| compound | symmetry | system | theory | remark | result | measured |
|---|---|---|---|---|---|---|
| trigonal Hf2SnS3Se3 | No. 156 | - | DFT (LDA) | doubtful: it includes the strain energy of another functional's geometry | ΔH_f -1.19 eV atom⁻¹ | - |
| monoclinic In2Ga3P5 | No. 8 | -1.2% axial strain in the [010] direction | DFT-HSE06 | doubtful: the k-mesh, or the interpolation on it, may be too coarse | theoretical smallest valence-to-conduction band gap at the same k-point 2.020 eV | Ga0.6In0.4P (alloy, F-43m): band gap = 1.85 eV (approximate; 30-35 nm film made by In ion implantation of GaP(111) and annealing) |
| tetragonal Sc5Co4Pd | No. 123 | - | vdW-DF2 | - | near-Fermi-level density of states (DOS, window half-width ≈ 0.2 eV) 0.548 states/eV per atom | - |
| monoclinic C4H8N2O3 | No. 4 | at 3 gigapascals | HSE06+D3 | - | conduction-band effective mass 2.66 mₑ | - |
| monoclinic InB3N3Sb | No. 8 | - | DFT-PBEsol | - | near-Fermi-level density of states (DOS, window half-width ≈ 0.2 eV) 0.191 states/eV per atom | - |
| orthorhombic Au2Cu | No. 63 | - | LAK | - | theoretical energy band gap 0.00 eV | - |
| tetragonal Mg3NbAu4 | No. 123 | biaxially strained by +2% in the (001) plane | DFT-PBEsol | doubtful: the k-mesh, or the interpolation on it, may be too coarse | near-Fermi-level density of states (DOS, window half-width ≈ 0.2 eV) 0.414 states/eV per atom | - |
| rhombohedral CsOsF6 | No. 166 | - | DFT-PBEsol | doubtful: two programs disagree under PBEsol | ΔH_f -2.15 eV atom⁻¹ | - |
| monoclinic PbZn4S2Te3 | No. 8 | - | PET-OMAD-S (machine-learned potential) | without LO-TO splitting | highest Γ-point phonon frequency 327 cm-1 | - |
| monoclinic GaVO4 | No. 12 | - | SCAN | - | hole effective mass m_h* harmonically averaged over directions 2.146 mₑ | - |
| rhombohedral SiZr3SnO10 | No. 160 | - | DFT-r2SCAN | - | V/N 10.4 Å3/atom | - |
| monoclinic IrGe | No. 12 | - | DFT-PBEsol | without LO-TO splitting | highest Γ-point phonon frequency 295 cm-1 | - |
| hexagonal Sc3Rh2Ag3 | No. 189 | - | DFT-PBEsol | - | ΔH_f -0.54 eV atom⁻¹ | - |
| CuIn2S4 | P63mc | - | PBEsol+D3(BJ) | doubtful: it includes the strain energy of another functional's geometry | ΔH_f -0.46 eV atom⁻¹ | - |
| cubic VRu7 | No. 225 | with the lattice vectors of VNi7 | DFT-r2SCAN | - | longitudinal sound velocity v_l (polycrystalline) 9.251 km/s; v_t (polycrystal) 4.754 km/s; Debye temperature (elastic) 719.0 K | - |
| ReZrSe4 | Cmmm | - | DFT-r2SCAN | - | mass density 6.835 g/cm^3; mean nearest-neighbour (NN) spacing 2.535 Å; unit-cell edge length a 8.785 Å; length of lattice vector b 8.816 Å; c lattice constant 3.723 Å; average nearest-neighbor distance at the 6-coordinate Zr site 2.662 Å | - |
| monoclinic Sr2GaP2O8F2 | No. 14 | biaxially strained by -0.75% in the (001) plane | DFT-PBEsol | - | strain energy per atom 0.660 meV/atom; average of the two in-plane principal stresses (tension taken as positive) -1.117 GPa | - |
| tetragonal CuIn3As2Se2 | No. 115 | - | DFT-HSE06 | - | theoretical energy band gap 0.50 eV | - |
| Ti3Cu4 | I4/mmm | -1.5% uniaxial strain along [110] | EAM (force field) | doubtful: it relaxed to a cell whose proportions differ from the given one's by over 8% | strain energy per atom 0.998 meV/atom; uniaxial normal stress (compression negative) -1.460 GPa | - |
| cubic AgBC4N4 | No. 215 | at 6 gigapascals | DFT-PBEsol | - | theoretical energy band gap 4.11 eV | - |
| rhombohedral ScHI2 | No. 160 | - | r²SCAN+D3(BJ) | - | hole effective mass m_h* harmonically averaged over directions 1.172 mₑ; polycrystalline shear modulus in the Voigt-Reuss-Hill approximation 16.32 GPa; E_Hill 41.20 GPa; stiffness matrix element C11 91.13 GPa; stiffness matrix element C12 31.84 GPa | - |
| ScPdNiGa | F-43m | - | MS-B86bl | - | V/N 14.9 Å3/atom | - |
| Ni3Al5 | Cmmm | - | DFT-r2SCAN | - | near-Fermi-level density of states (DOS, window half-width ≈ 0.4 eV) 0.277 states/eV per atom | - |
| orthorhombic Ga4AlAs2Sb3 | No. 44 | - | DFT-PBEsol | - | V/N 26.2 Å3/atom | - |
| orthorhombic Cu2SnTe3 | No. 44 | biaxially strained by +0.5% in the (010) plane | HISS | doubtful | theoretical energy band gap 0.51 eV | - |
| tetragonal Mg2Y3 | No. 123 | at 1.5 gigapascals | PET-MAD-S 1.6 (machine-learned potential) | - | V/N 28.0 Å3/atom | - |
| monoclinic Al4PAsSb2 | No. 8 | +3% axial strain in the [001] direction | evGW0@r²SCAN | - | theoretical smallest valence-to-conduction band gap at the same k-point 1.696 eV | - |
| orthorhombic AgCuAuI2Br2 | No. 39 | - | r²SCAN-L | doubtful: it includes the strain energy of another functional's geometry | ΔH_f -0.32 eV atom⁻¹ | - |
| tetragonal WPd3Cu2 | No. 123 | biaxially strained by +2% in the (001) plane, cell otherwise fixed | DFT-r2SCAN | - | theoretical energy band gap 0.00 eV | - |
| WSSe | P3m1 | -0.75% biaxial strain in the (0001) plane | rev-vdW-DF2 | - | conduction-band effective mass 0.45 mₑ | - |
| rhombohedral LiSc2BiO6 | No. 146 | biaxially strained by -0.75% in the (0001) plane | PET-OMAD-S (machine-learned potential) | - | V/N 11.8 Å3/atom | - |
| trigonal W2MoS5Te | No. 156 | - | rVV10 | doubtful: the gap is so narrow that the bands may be inverted | conduction-band effective mass 0.45 mₑ | - |